Calculated properties

We ran r2SCAN on V5Mn6Si (Cmmm) (remark: doubtful) and found that its formation energy per atom is -0.30 eV atom⁻¹.
When BaThSb$_{2}$ (R$\bar{3}$m, no. 166) is calculated with PBEsol+SOC (remark: doubtful: it includes the strain energy of another functional's geometry), the formation energy per atom is -0.99 eV atom⁻¹.
When NbSn$_{2}$Te$_{3}$SSe$_{2}$ (Cm, no. 8) is calculated with rVV10, the formation energy per atom is -0.35 eV atom⁻¹.
When Be2ZnHgS4 (Pm) is calculated with PBEsol, the formation energy per atom is -0.75 eV atom⁻¹.
We ran MACE-MPA-0+D3(BJ) (machine-learned potential) on Mg$_{3}$ScAlSiO$_{8}$ (Cm, no. 8) and found that its formation energy per atom is -3.02 eV atom⁻¹.
When Fe$_{4}$Co$_{7}$Pt$_{3}$ (P4mm, no. 99) is calculated with HSE06, the formation energy per atom is -0.41 eV atom⁻¹.
We ran r2SCAN on ZnHg$_{3}$Ge$_{2}$Te$_{8}$ (C2, no. 5) and found that its formation energy per atom is -0.18 eV atom⁻¹.
We ran LDA on SrGe$_{2}$ (R$\bar{3}$m, no. 166) (remark: doubtful: it includes the strain energy of another functional's geometry) and found that its formation energy per atom is -0.54 eV atom⁻¹.